{"formula": "TaF5(ads) on bare monoclinic-phase HfO2(-111)", "case": "coverage 0.76 per nm², reacted: split into TaF4 (on Hf and O) and F (on Hf), 1 Ta-F bond opened", "xc": "RPBE-D3//r²SCAN+rVV10", "remark": "not checked against measurements; counts from the monomer, though the vapour can be largely dimers; other products may be lower", "reactive adsorption energy from the gas (negative if exothermic) [eV]": -2.80}
{"formula": "clean beta-phase Si3N4(0001) substrate after BF3 adsorption", "case": "coverage 0.67 per nm², reacted: split into BF2 (on N and Si) and F (on Si), 1 B-F bond opened", "xc": "rev-vdW-DF2//r²SCAN+rVV10", "remark": "not checked against measurements; the surface is metastable, as it has a lower form; other products may be lower", "reactive adsorption energy from the gas (negative if exothermic) [eV]": -3.89}